First-principles data

A (110)-oriented film of Fe4Ge (about 9 Å thick, with Os for the outermost Fe) was studied in r2SCAN (remark: doubtful), where its electron work function equals 4.8 eV.